According to rVV10, a two-dimensional structure of TaWMo2Se8 (tantalum tungsten molybdenum selenide) (remark: doubtful: it includes the strain energy of another functional's geometry) has a mixing energy relative to isostructural TaMoSe4 and WMoSe4 sheets of 6.537 meV per atom.